DD-PBE0 on HSE06 geometries run on periclase (magnesium oxide), V_Mg center, charge -1, spin 1/2, about C4v symmetry, nucleus: Mg with 6 O at 2.01 to 2.22 Å, 2.22 Å from the atom with the most spin (remark: HSE06, which gave the structure, may spread the hole too far) finished: ²⁵Mg nuclear quadrupole coupling constant = 6.74 MHz, atomic spin population (Voronoi partitioning) = 0.011 electrons